Simulation summary

BiInS2 in R3m
functional: HSE06
calculated direct band gap: 0.570 eV

CuLaO2 in P6_3/mmc, (0001) biaxial strain, ε = +1%
functional: HSE06
calculated direct band gap: 3.920 eV